With GGA-PBEsol, we obtain for GaAlNAs (space group P3m1, trigonal) (at 9 GPa) (remark: doubtful) a c-axis resistivity–mean free path product of 74.40 10⁻¹⁶ Ω m². With vdW-DF2, we obtain for In3SbTe2 (space group Immm) (at 0.5 GPa) a cell volume per atom of 34.0 Å3/atom. With GGA-PBEsol, we obtain for CsKCaBrI3 (space group Imm2, orthorhombic) a calculated lowest direct band-gap energy E_dir of 3.851 eV. With optB88-vdW, we obtain for Li2Ba2SbBi (space group P-6m2) (remark: without LO-TO splitting) a highest phonon wavenumber at q = 0 (without LO–TO splitting) of 319 cm⁻¹. Calculations on Cs2AgInCl6 double perovskite with r2SCAN+D3(BJ) yield an enthalpy of formation of -1.74 eV/atom. With GGA-PBEsol, we obtain for ScSbO4 (space group Cmmm, orthorhombic) (remark: without LO-TO splitting) a highest phonon wavenumber at q = 0 (without LO–TO splitting) of 746 cm⁻¹. Calculations on MgGa3 (space group Pm-3m, cubic) with HSE06 hybrid DFT yield a near-Fermi-level density of states (DOS, window half-width ≈ 0.2 eV) of 0.301 states/eV per atom and an average Fermi velocity of 14.68 10⁵ m/s. Calculations on Rh2PdAl (space group P4/mmm, tetragonal) (on the lattice of Rh2CuAl) with r2SCAN meta-GGA (remark: without LO-TO splitting) yield a highest phonon wavenumber at q = 0 (without LO–TO splitting) of 323 cm⁻¹. Calculations on HgN2 (space group C2/m, monoclinic) with HSE06 hybrid DFT yield a calculated lowest direct band-gap energy E_dir of 1.892 eV. With AM05+U, we obtain for PbTiO3 (space group P2_1/m, monoclinic) a calculated lowest direct band-gap energy E_dir of 3.031 eV. Calculations on InNbO4 (space group Pnc2, orthorhombic) (-1.2% biaxial strain in the (001) plane) with r2SCAN meta-GGA yield a static relative permittivity of 18.4. With HISS, we obtain for NbTa2Mo (space group F-43m, cubic) a lowest zone-centre optic mode frequency (negative when imaginary) of 164.1 cm⁻¹. With DFT-LDA, we obtain for Pb5SSe3Te (space group I4mm) (-2.25% uniaxial strain along [001]) a cell volume per atom of 27.7 Å3/atom. With HSE06 hybrid DFT, we obtain for Rb2ThAu2S4 (space group C2/m, monoclinic) a calculated energy band gap of 1.77 eV. With HSE06 hybrid DFT, we obtain for Cu2STe (space group P-4m2) (+2.4% biaxial strain in the (100) plane, other dimensions held) a calculated energy band gap of 0.00 eV. Calculations on K2MgGeO4 (space group I-4, tetragonal) with r2SCAN meta-GGA yield a cell volume per atom of 15.4 Å3/atom. With SevenNet-0 (machine-learned potential), we obtain for Ca2MgTe2S (space group Immm) an enthalpy of formation of -1.50 eV/atom. Calculations on LiAg3I4 (space group I-42m, tetragonal) (+3% biaxial strain in the (001) plane) with GGA-PBEsol yield a lowest zone-centre optic mode frequency (negative when imaginary) of 28.44 cm⁻¹, an average electronic part of the relative permittivity of 4.778, a n_∞ (orientational average) of 2.186 and a signed birefringence (n_ε − n_ω) of -0.052. Calculations on CaIn4Bi2 (space group C2/m, monoclinic) with HSE06 hybrid DFT yield a near-Fermi-level density of states (DOS, window half-width ≈ 0.4 eV) of 0.429 states/eV per atom. With r2SCAN meta-GGA, we obtain for In2Al2N3P (space group Cm, monoclinic) (+1.5% uniaxial strain along [001], other dimensions held) a lowest zone-centre optic mode frequency (negative when imaginary) of 91.90 cm⁻¹. With PET-OMat-S (machine-learned potential), we obtain for Zr2CoAs4 (space group P-4m2, tetragonal) (remark: without LO-TO splitting) a highest phonon wavenumber at q = 0 (without LO–TO splitting) of 316 cm⁻¹. With HSE06 hybrid DFT, we obtain for Cs2RbInF4 (space group P2/m, monoclinic) a calculated energy band gap of 4.22 eV. Calculations on WMoO4 (space group Imm2, orthorhombic) with GGA-PBEsol yield a lowest zone-centre optic mode frequency (negative when imaginary) of -170.0 cm⁻¹. Calculations on YCuZn (space group Cmcm, orthorhombic) with GGA-PBEsol yield a near-Fermi-level density of states (DOS, window half-width ≈ 0.2 eV) of 0.648 states/eV per atom, a shear modulus (VRH average) of 37.08 GPa, a polycrystalline Young's modulus (Hill) of 97.32 GPa, a direction-averaged Drude plasma frequency of 4.524 eV, a ⟨ρλ⟩ (orientational average) of 13.36 10⁻¹⁶ Ω m² and a Poisson's ratio (Voigt–Reuss–Hill average) of 0.312. Calculations on Li2MgTiSe4 (space group I-4) with HSE06 hybrid DFT yield an enthalpy of formation of -1.30 eV/atom. Calculations on MgHgZnS3 (space group Imm2) with mTASK yield an electron band mass of 0.28 m_0. Calculations on RhClIBr (space group C2) with optB88-vdW yield a calculated energy band gap of 0.93 eV. With r2SCAN+D3(BJ)-ATM, we obtain for NaCa2TaO5 (space group Immm, orthorhombic) a hole effective mass (harmonic mean over directions) of 1.968 m_0. With GGA-PBEsol, we obtain for NaLuPoTe (space group R-3m) (2 + 2 superlattice) an enthalpy of formation of -1.09 eV/atom. With r2SCAN meta-GGA, we obtain for Ag2AlGaSSe3 (space group P1, triclinic) an enthalpy of formation of -0.68 eV/atom. With GGA-PBEsol, we obtain for InAl2P2Sb (space group P3m1) a cell volume per atom of 24.5 Å3/atom. With HSE06 hybrid DFT, we obtain for CaAgCdSi2 (space group I-4m2, tetragonal) a lowest zone-centre optic mode frequency (negative when imaginary) of 82.45 cm⁻¹.